DFT results

Formula; Symmetry; System; Functional; Remark; Result
Zr4NbGa3; I4/mcm; -; HISS; -; DOS near E_F (about ±0.4 eV) 0.746 states/eV per atom
rhombohedral Nb4W2RuCu; R-3m; -; r2SCAN+SOC; -; DOS near E_F (about ±0.4 eV) 0.555 states/eV per atom
rhombohedral Ti4Bi3Sb; R3; -; r2SCAN; -; "DOS near E_F (about ±0.4 eV) 0.626 states/eV per atom; energy relative to the composition-weighted average of TiBi and TiSb in their P213 forms 5.208 meV atom⁻¹"
tetragonal LaRu2Si2N; I4/mmm; Ge dopant on a Si site (GeSi), with 25% germanium; HSE06; -; DOS near E_F (about ±0.4 eV) 0.196 states/eV per atom
hexagonal TiIrGe; P-62c; Zr dopant on a Ti site (ZrTi), on 1 of 12 sublattice sites; HSE06; -; DOS near E_F (about ±0.4 eV) 0.236 states/eV per atom
gallium-III; I4/mmm; -; PBEsol; -; DOS near E_F (about ±0.4 eV) 0.387 states/eV per atom
tetragonal Ba2Ga3Al4Ge; P-4m2; neutral Ga-on-Al antisite defect (GaAl) (site 3 of 3), 40 atoms per supercell; HSE06; -; DOS near E_F (about ±0.4 eV) 0.219 states/eV per atom
rhombohedral Mg2AuZn3; R-3m; Cu dopant on a Mg site (CuMg), on 1 of 8 sublattice sites; optPBE-vdW; doubtful; DOS near E_F (about ±0.4 eV) 0.230 states/eV per atom
trigonal Y3Rh2AgIn3; P31m; neutral vacant In site (VIn), 27 atoms per supercell; PBEsol; -; DOS near E_F (about ±0.4 eV) 0.605 states/eV per atom
trigonal Pd2In3; P-3m1; Co dopant on a Pd site (CoPd), on 1 of 12 sublattice sites; PBEsol; -; DOS near E_F (about ±0.4 eV) 0.317 states/eV per atom
HfTa5N6; P-3m1; -; r2SCAN+SOC; -; DOS near E_F (about ±0.4 eV) 0.294 states/eV per atom
PdNi5; P-3m1; -; HSE06; -; "DOS near E_F (about ±0.4 eV) 0.341 states/eV per atom; spin polarization near E_F -30.01 %; largest atomic spin magnetic moment 1.111 μ_B"